First-principles data

cerium-doped tetragonal HfO2 (P42/nmc) at 12.5% cation substitution, dopants stacked in consecutive adjacent cation planes normal to the polar structure's b axis, fully relaxed Hf28Ce4O64 supercell / DFT-LDA / shortest pseudocubic lattice parameter: 5.052 Å / intermediate axis length of the pseudocubic unit cell: 5.058 Å / long-axis lattice parameter of the pseudocubic cell: 5.130 Å
W (Im-3m), interstitial P, most stable site, P next to 6 W, P taken from P2 gas / r2SCAN+rVV10 on rescaled r2SCAN geometries (remark: not checked against measurements) / solution energy E_sol excluding zero-point energy: 4.78 eV / solution energy E_sol with r²SCAN ZPE: 4.84 eV
α-cristobalite SiO2(101) with 4.9 single silanols per nm², etch step (*O)3SiBr + HF(g) + H2O(g) → (*O)3SiF + HBr(g) + H2O(g) (HF replacing Br, with H2O as the proton's relay), 1.63 nm² cell / HSE06-D3(BJ)//r2SCAN+rVV10 with a ωB97M-V cluster correction (remark: r2SCAN+rVV10 missed its lab check on barriers; a higher saddle may lie on the way; a lower path may exist; the saddle covers only part of the step) / Ea (from the adsorbed state): 1.35 eV / energy of the transition state with respect to the infinitely separated reactants: 0.10 eV / reverse activation energy from an intermediate: 1.37 eV
amorphous indium-zinc oxide (1:3 In:Zn), Zn atom (bonded to 4 O; 3.25 Å from the defect) at an O vacancy holding two H (charge 0; as two H on metals; the missing O was bonded to 1 In and 3 Zn; nearest metals Zn at 2.1 Å, Zn at 2.1 Å, Zn at 2.3 Å, In at 2.3 Å and Zn at 3.2 Å) / HSE06 on r2SCAN geometries (remark: such values missed their lab check; a learned potential made the glass) / ⁶⁷Zn NMR quadrupolar coupling parameter C_Q: 17.4 MHz
free pair of neutral iron and platinum atoms, lowest-lying electronic state obtained / scalar-relativistic r2SCAN / energy separation of the two lowest-lying electronic configurations found at an internuclear distance of 0.9 Å: 0.74 eV / energy separation of the two lowest-lying electronic configurations found at an internuclear distance of 1 Å: 0.44 eV / energy separation of the two lowest-lying electronic configurations found at an internuclear distance of 1.1 Å: 0.08 eV / energy separation of the two lowest-lying electronic configurations found at an internuclear distance of 1.2 Å: 0.26 eV / energy separation of the two lowest-lying electronic configurations found at an internuclear distance of 1.3 Å: 0.37 eV / energy separation of the two lowest-lying electronic configurations found at an internuclear distance of 1.4 Å: 0.40 eV
w-ZnO:Mg with Mg at 8.33% of cation sites, zero stress, one Zn44Mg4O48 special quasirandom structure (SQS), single-domain / GGA-PBEsol (remark: not checked against measurements) / stiffness matrix element C11: 201 GPa / stiffness matrix element C12: 122 GPa / stiffness matrix element C13: 108 GPa / stiffness matrix element C33: 210 GPa / stiffness matrix element C44: 37 GPa
amorphous Si2N2O surface terminated with 1.7 NH2, 3.4 OH and 3.4 NH groups per nm², band of the antisymmetric Si-N stretch of NH bonded to two Si (mixed with the Si-O stretch of OH bonded to Si; 2 modes per cell), 1.2 nm² supercell / r2SCAN+rVV10 (remark: such values missed their lab check in r2SCAN+rVV10; one small patch, and a learned potential made the glass) / intensity-weighted centroid of the harmonic frequencies: 920 cm⁻¹
reaction Ru(EtCp)(dmpd)* → Ru(CH3C(CH)CHC(CH2)CH3)(EtCp)* + H* on Ru(0001) precovered with 7.5 O per nm², 1.59 nm² cell, dmpd: 2,4-dimethylpentadienyl / rev-vdW-DF2 / C–H distance in the transition state, breaking bond: 1.59 Å / imaginary frequency of the transition state (magnitude, rigid slab): 951 cm⁻¹ / Bader charge on the adsorbate in the transition state (net): 0.20 e / ZPE difference between transition state and initial state: -0.25 eV